DFT results

DFT (PBEsol) run on Mg adatom on Mo(100) finished: shortest distance to an Mo atom at the most stable adsorption site = 2.88 angstrom, adsorption height at the most stable site, measured from the clean surface's topmost atom = 1.71 angstrom, Bader charge in the ground-state adsorption site = 0.96 e, adatom local spin magnetic moment, magnitude, by Hirshfeld analysis at the energetically most favorable site = 0.00 μ_B